Formula & Functional & Spin splitting of the valence band [meV] & Coefficient α of the SOC-induced valence-band spin splitting [eV Å] & Conduction-electron spin splitting [meV] & Linear spin-splitting coefficient of the conduction band [eV Å] \\
\hline
orthorhombic YInO$_3$ & r2SCAN with spin–orbit coupling & 0.00 & 0.00 & 0.00 & 0.00 \\